Simulation summary

orthorhombic C2SiTa4 (space group Cmcm, #63), isolated V impurity
functional: r2SCAN
heat of solution of V: -0.94 eV
heat of solution of V at saturation: 0.24 eV
change of volume by one atom of V: -4.2 Å³

monoclinic TiV4W (space group C2/m, #12), (011) facet
functional: r2SCAN
surface energy: 2.55 J/m2